DFT results

low-density a-InGaZnO₄ model with ρ = 5.24 g·cm⁻³, Zn atom (bonded to 3 O; 2.37 Å from the defect) at an O vacancy (charge +2; the missing O was bonded to 1 In and 3 Zn; nearest metals In at 2.2 Å, Zn at 2.3 Å, Zn at 2.4 Å, Zn at 2.5 Å and Ga at 3.6 Å)
functional: DFT-r2SCAN
remark: not checked against measurements; a learned potential made the glass; includes a lasting rearrangement of the glass; without the cell's charged background, about 0.2 eV higher per unit of positive charge; with the core hole its sign may differ
initial-state Zn 1s core-level binding energy shift relative to the Zn average in the defect-free film: 0.42 eV
defect-induced initial-state shift in the Zn 1s binding energy of the same atom: -0.03 eV